First-principles data

MgO, F_O-N_O complex, charge +1, spin 1/2, about C2 symmetry, nucleus: O with 6 Mg at 2.09 to 2.11 Å, 3.02 Å from the atom with the most spin, mean of 2 alike by HSE → ¹⁷O isotropic hyperfine coupling constant -0.72 MHz, ¹⁷O anisotropic hfi parameter (A∥ − a)/2 -1.50 MHz, Voronoi spin population of the atom 0.006 electrons, atomic p spin population ρ_p (PAW sphere) 0.006 electrons